r²SCAN predicts that an excess Tl atom in non-crystalline InGaZnO4 (in the +1 charge state, mean over the most stable site of each cell) (remark: this method missed its lab check; a learned potential made the glass; charge or spin leaves the guest in some cells) has a separation of the thallium atom from its closest neighbor of 2.28 angstrom.
GGA-PBEsol predicts that wurtzite AlN with Li on 8.33% of the cation sites and Ti on 16.7% of the cation sites (stress-free, one quasi-random Al36Ti8Li4N48 cell) has a κ⊥ (static, perpendicular to c, fixed strain) of 10.08 and a static k value along c at fixed strain of 12.57.
r2SCAN on r2SCAN+rVV10 geometries predicts that a surface Zr atom (bonded to 6 O, and to Cl of the adsorbate; 1.7 Å below the adsorbate-free surface's top heavy atom) beside reacted Cl2 (split into Cl (on Zr) and ClHO (with OH from the slab, on Zr)) on monoclinic ZrO2(-111) hydroxylated to 4.5 bridged OH groups/nm² (adsorption density 0.75 nm⁻²) (remark: other products may be lower) has an initial-state Bader charge of Zr (no core hole) of 2.62 e and a net Bader charge of the core-ionized zirconium atom, core-hole charge included of 2.64 e.
optB88-vdW//rev-vdW-DF2 gives the elementary step Mo(CH2CHCH2)2* + O* → Mo(CH2CHCH2)* + CH2CH(CH2)O* on Mo(110) (remark: this method puts whole depositions too far uphill) a reaction energy relative to isolated adsorbed species, without coadsorbate interactions of 2.16 eV.
r2SCAN-D4/SMD//B3LYP-D4 with 12 explicit outer waters gives the aqueous equilibrium [In(H2O)6]³⁺ + C3H3N2⁻ ⇌ [In(C3H4N2)(OH)(H2O)4]²⁺ + H2O (ligand, in any protonation state: imidazole) (remark: the same calculation in ωB97M-V/SMD missed its lab check; the method's mean absolute error on like measurements is 1.9 log units) a common logarithm of the equilibrium binding constant at 25 °C of 15.8.
optB88-vdW//r2SCAN+rVV10 gives the reaction O-H* + Ru(dmbd)(CO)3 → O-Ru(CO)3(dmbd·H)* (Ru(dmbd)(CO)3 = tricarbonyl(2,3-dimethylbutadiene)ruthenium) at a full inhibitor layer of bis(dimethylamino)dimethylsilane (bound by SiMe2(NMe2)2 + H* → SiC4H12N* + C2H7N; 2.1 per nm²) on amorphous SiO2 with 4.1 OH per nm² (1.45 nm² cell) (remark: not checked against measurements; one patch of a glass that a learned potential made; the slab has a lower form) an ETS relative to the separated reactants of 1.72 eV, a surface reaction barrier starting from the adsorbed state of 2.74 eV and a reaction energy from the separated reactants to the adsorbed products of 0.26 eV.
ωB97X-D3(BJ) gives gaseous ZnEt2(NMe3) (name: diethyl(trimethylamine)zinc) an E_ZPE of 6.869 eV.
rev-vdW-DF2 gives CH2CHCHCH adsorbed on N/Ti-terminated TiN(100) a shortest adsorbate-to-substrate C–Ti bond distance of 2.18 angstrom, a length of the longest C-H bond within the adsorbed species of 1.10 angstrom and a longest C-C bond length in the adsorbate of 1.46 angstrom.
vdW-DF2 gives clean NiAl(110) with adsorbed CH2 (molecular adsorption, coverage 1.08 nm⁻²) (remark: the same calculation in r2SCAN+rVV10 missed its lab check) an adsorption energy, defined as E(adsorbate/surface) − E(surface) − E(free adsorbate) of -3.10 eV.
r2SCAN ΔSCF on r2SCAN+rVV10 geometries gives a Si atom (in H4NSi3; bonded to H and N, and to O and 2 Ru of the surface; one of 2 alike) of reacted trisilylamine (split into H4NSi3 (on O and Ru) and 5 × H (on Ru)) on Ru(0001) surface with a 1/4 ML p(2×2) oxygen adlayer in hcp hollow sites (adsorption density 0.99 nm⁻²) (remark: not checked against measurements; other products may be lower) a vacuum-referenced Si 2p3/2 BE shift (adsorbate-free substrate's work function added) from the gas-phase SiH3(NSi2H6) value for Si with bonds to 3 H and N of -0.97 eV, an initial-state part of the Si 2p3/2 shift (relative to Si bonded to 3 H and N in gaseous SiH3(NSi2H6), after adding the adsorbate-free surface's work function) of 1.94 eV and a final-state (screening) part of the Si 2p3/2 shift (relative to Si bonded to 3 H and N in gaseous SiH3(NSi2H6), after adding the adsorbate-free surface's work function) of -2.91 eV.
PBE0-D3(BJ) gives the gas-phase reaction Si(nBu)(NMe2)3 → SiH(NMe2)3 + C4H8 (C4H8: 1-butene) (remark: not checked against measurements) a one-step activation enthalpy at 298 K of 330.3 kJ/mol and an entropy of activation at 298 K and 1 bar (one step) of -23 J/(mol K).
HSE gives CrB-type strontium monogermanide (r2SCAN-optimized geometry with lattice parameters c < a < b) an average Fermi velocity of 6.32 ×10⁵ m/s.
r²SCAN predicts that layered hexagonal GaN co-doped with 33.3 cat% Mg and 16.7 cat% Ta, held flat (fully relaxed Ga24Mg16Ta8N48 supercell, one special quasi-random structure) (remark: not checked against measurements) has a total energy difference with respect to the wurtzite phase of 123.2 meV per formula unit.
r2SCAN+rVV10 gives a 6-atom tungsten nucleus on the surface of monolayer MoTe2 (minimum-energy configuration found, non-reacted with the surface) (remark: this method missed its lab check; an atom lies within the surface; includes the cost of raising sunken adatoms to the surface; rests on an intact structure that is metastable against reacting with the surface; the program warned about an electronic state) an Eb/n relative to isolated adatoms (positive = attractive) of -0.04 eV and an energy required to detach a single atom from the cluster onto the bare surface as an isolated adatom of 1.35 eV.
LAK on r2SCAN geometries predicts that an O atom (bonded to 1 In, 1 Ga and 1 Zn; 2.98 Å from the defect) at an O vacancy (charge +2; the missing O was bonded to 3 Ga; nearest metals Ga at 2.3 Å, Ga at 2.6 Å, Ga at 2.8 Å, Ga at 2.8 Å and Zn at 2.9 Å) in amorphous oxide with a metal composition of In:Ga:Zn = 1:3:2 (remark: such values missed their lab check; a learned potential made the glass) has a nuclear quadrupole coupling constant C_Q of ¹⁷O of 5.00 MHz.
optB88-vdW//rev-vdW-DF2 predicts that O-covered Al3Ta(110) surface with Al termination (atomic O adlayer) (cell cross-section 1.4 nm^2) (remark: not checked against measurements; lies above a mixture of thinner and denser layers in rev-vdW-DF2) has an E_f per adsorbate at 4.3 nm⁻² (average, referenced to O2(g)) of -4.23 eV, an E_f per adsorbate at 8.6 nm⁻² (average, referenced to O2(g)) of -4.14 eV and an E_f per adsorbate at 10.8 nm⁻² (average, referenced to O2(g)) of -4.16 eV.
PBE0-D3(BJ) gives the gas-phase reaction BF(OH)2 → B(OH)2 + F (remark: not checked against measurements) a bond dissociation enthalpy, ΔH_298 of 683.0 kJ/mol and an entropy change of the reaction at 298 K and 1 bar of 136 J/(mol K).
PBEsol at r2SCAN's lattice gives nitrogen incorporated on the carbon sublattice adjacent to a carbon monovacancy in 4H-carborundum (4H polytype, charge 0, Cs symmetry, atom: the defect's N, with 3 Si as neighbours) a highest local vibrational mode (LVM) frequency with only this atom allowed to move of 690 1/cm.
HISS predicts that Cl on O's site in amorphous In-Ga-Zn oxide (In:Ga:Zn = 2:1:1) (at an O site originally bonded to Zn at 1.94 Å, In at 2.12 Å, In at 2.14 Å, In at 2.19 Å, Fermi level at the conduction band minimum, against ½Cl2 and ½O2) (remark: a learned potential made the glass; not checked against measurements; one site in one model; includes a lasting rearrangement of the glass) has a formation energy of the defect in the +1 charge state of 2.52 eV and a formation energy of the defect in the -1 charge state of 3.00 eV.
PBE0-D3(BJ)//ωB97X-D3(BJ) gives the gas-phase dissociation InMe2Et → InMe2 + C2H5 (remark: not checked against measurements) a dissociation energy at 0 K of 2.34 eV.
rev-vdW-DF2//r2SCAN+rVV10 predicts that the reaction Al* + 3 F* + 2 HI(g) → AlFI2(g) + 2 HF(g) at the added Al atom (originally bonded to 5 F) on AlF3/α-AlF3(01-12) with one AlF3 unit added (1.92 nm^2 surface supercell) (remark: r2SCAN+rVV10 missed its lab check on which materials etch) has an energy change of the overall reaction per etched atom of 3.54 eV.
r2SCAN+rVV10 predicts that an isolated slab with 8 metal-atom layers built from bulk ferroelectric Pca21 Hf0.5Zr0.5O2 in the (101) orientation (polar axis c, Hf and Zr in alternate planes, with 1 × (O replaced by N on the positive face and H⁺ added on the negative face) per 37 Å² cell) (remark: not checked against measurements) has an average bond length of 2-fold coordinated O at the negative polar surface of 1.98 angstrom, an average partial charge (Bader) of O with cation coordination number 2 at the negative polar surface of -1.24 e, an average bond length of 3-fold coordinated O at the negative polar surface of 2.15 angstrom, an average partial charge (Bader) of O with cation coordination number 3 at the negative polar surface of -1.32 e, an average cation–OH bond length for 2-fold coordinated OH on the negative polar surface of 2.23 angstrom and a Bader charge averaged over OH species bonded to 2 cations at the surface with negative bound charge of -0.71 e.
harmonic transition-state theory on rev-vdW-DF2 gives SiF2CH3* → CH3* + SiF2* on W(110) (remark: this method missed its lab check on barriers) a log10(kf/s⁻¹) at 200 °C of 6.3, a log10(kf/s⁻¹) at 300 °C of 7.3, a log10(kf/s⁻¹) at 400 °C of 8.0 and a log10 of the reverse rate coefficient in s⁻¹ per surface site at 300 °C, for unit coverages of the reacting species of 5.0.
r²SCAN gives H_i in a-In-Ga-O (In:Ga = 1:2) (-1 charge state, H–Ga and H–In bond lengths 1.63 and 1.87 Å, shortest H···O distance 2.48 Å) (remark: a learned potential made the glass; this method's wavenumbers just missed their lab check) an ω_max of H (harmonic) of 1840 1/cm and a q_Bader(H) of -0.45 e.
r2SCAN+rVV10 predicts that InMe3 adsorbed on a free sheet of graphene (coverage 0.77 per nm², intact) has a d_min(In_ads···C_surf), nonbonded of 3.17 angstrom.
r2SCAN+rVV10//rev-vdW-DF2 predicts that the reaction Rh(cyclo[CH2CH2CHCHCH2CHCHCH])(Cp)* → Rh(Cp)* + cyclo[CH2CH2CHCHCH2CHCHCH]* on Rh(211) (remark: this method puts whole depositions too far uphill; the slab's lower magnetic state isn't used) has a reaction energy relative to isolated adsorbed species, without coadsorbate interactions of -0.78 eV.
B3LYP-D4/C-PCM with no outer waters predicts that the aqueous [Zn(C7H5O2)(H2O)5]⁺ ion (octahedral, singlet, ligand bound by 1 carboxyl O; ligand, in any protonation state: benzoate) has a Zn–O_carboxyl bond distance of 2.044 angstrom, a min. Zn–water bond length of 2.117 angstrom and a longest Zn–O(H2O) bond of 2.164 angstrom.
transition-state theory on CCSD(T)//PBE0-D3(BJ) gives the gas-phase reaction PH2(NHtBu) → PH + tBuNH2 (remark: not checked against measurements; the products need a change of spin) a common logarithm of the unimolecular rate coefficient in the high-pressure limit (s⁻¹), 200 °C of -12.0, a common logarithm of the unimolecular rate coefficient in the high-pressure limit (s⁻¹), 300 °C of -7.6 and a common logarithm of the unimolecular rate coefficient in the high-pressure limit (s⁻¹), 400 °C of -4.5.
ωB97M-V/SMD//B3LYP-D4 with no outer waters gives the aqueous conversion of [Ru(HO2)2(H2O)4]²⁺ (octahedral, singlet, ligand bound by 2 O, protonated at O ×2) to [Ru(HO2)2(H2O)4]²⁺ (octahedral, triplet, ligand bound by 2 O, protonated at O ×2) (ligand, in any protonation state: peroxide) (remark: not checked against measurements) a standard Gibbs energy change (ΔG°, 25 °C) of 16.7 kJ/mol.
a collision-limit estimate on ωB97M-V//PBE0-D3(BJ) predicts that the gas-phase reaction Ir(hfac)(CO)2 → Ir(CO)2 + hfac (hfac: hexafluoroacetylacetonato) (remark: not checked against measurements; spin-orbit coupling is treated only roughly) has a log10 of the upper-bound first-order rate constant (s⁻¹) in the high-pressure limit at 200 °C of -27.1, a log10 of the upper-bound first-order rate constant (s⁻¹) in the high-pressure limit at 300 °C of -18.7 and a log10 of the upper-bound first-order rate constant (s⁻¹) in the high-pressure limit at 400 °C of -12.9.
r2SCAN on PBEsol geometries gives randomly placed Al atoms on Ta sites in Ta2N (P-3m1) (12.1 per 100 lattice sites, or 18% of the Ta sites) an approximate Ta share of the projected DOS at the Fermi level of 93 %, an approximate N share of the projected DOS at the Fermi level of 7 % and an approximate Al share of the projected DOS at the Fermi level of 0.0 %.
r2SCAN-D4//ωB97X-D3(BJ) predicts that CH2Br⁺ formation from gas-phase CH2BrI (e⁻ + CH2BrI → CH2Br⁺ + I + 2e⁻) has a thermodynamic energy threshold E_thr at 0 K of 10.77 eV.